Calculated properties

crystal	space group	case	functional	remark	result
Y5Ni2Al	I4/mcm, no. 140	-	r²SCAN	-	number of electrons outside the atoms per formula unit 0.08
Pb(001) on Li2CO3(001) (zabuyelite structure)	-	-	r2SCAN+rVV10	-	vertical distance across the interface 3.16 Å
BaZrF6	Cmme, no. 67	La substitutional on Ba, at the allowed chemical potentials that minimize its formation energy	r2SCAN with HSE06 band edges	further charges may be stable	defect formation energy at the valence band maximum (q = +1) -6.20 eV
Pb5ZrTi4O15	Cmm2, no. 35	Nb substitutional on Zr, at the allowed chemical potentials that minimize its formation energy	r2SCAN with HSE06 band edges	further charges may be stable	defect formation energy at the valence band maximum (q = +1) -1.99 eV
ScAgAu2Al2	P-3m1, no. 164	-	r²SCAN	-	zz component of the Au electric-field-gradient tensor in its principal axis system 18.0 ×10²¹ V/m²; EFG asymmetry parameter η at the Au site 0.00; magnitude of e²qQ/h at the Au site 238 MHz; max. NQR freq. (Au) 119 MHz
LaIr4Zn8	I4/mmm	193Ir Mössbauer spectrum	r²SCAN	-	Mössbauer quadrupole splitting of iridium -4.57 mm/s; zz component of the Ir electric-field-gradient tensor in its principal axis system -29.3 ×10²¹ V/m²; EFG asymmetry parameter η at the Ir site 0.26
Ti2CoNiPt2Zn2	P-4m2	-	r2SCAN with spin–orbit coupling	-	orbital magnetic moment of cobalt with spins along c 0.039 μ_B; Co orbital magnetic moment (spin quantization axis along [110]) 0.041 μ_B
Ca12As6N	R-3, no. 148	-	r2SCAN+rVV10	-	zz component of the As electric-field-gradient tensor in its principal axis system -4.68 ×10²¹ V/m²; EFG asymmetry parameter η at the As site 0.43; magnitude of e²qQ/h at the As site 35.2 MHz; max. NQR freq. (As) 18.1 MHz; zz component of the N electric-field-gradient tensor in its principal axis system 1.19 ×10²¹ V/m²; EFG asymmetry parameter η at the N site 0.00
defect wurtzite C2HN3	-	at T = 600 K	r²SCAN	-	percentage contribution of tunneling to thermal conductivity 2
HfZrAgAu	P4mm, no. 99	-	r²SCAN	-	number of electrons outside the atoms per formula unit 0.13
Zr6Co5Ru	Cmmm, no. 65	-	r2SCAN with spin–orbit coupling	-	MAE density 0.014 MJ/m³; magnetic anisotropy energy (MAE) 0.0035 meV per magnetic atom
Co2GaGe	P4/mmm, no. 123	-	r²SCAN	-	spin wave stiffness D 972 meV Å²; micromagnetic exchange constant 12 pJ/m